Compound	Space group	Theory	ΔE_f [eV atom⁻¹]
intermetallic Nb5W2	R-3m, no. 166	RPA@r2SCAN	-0.02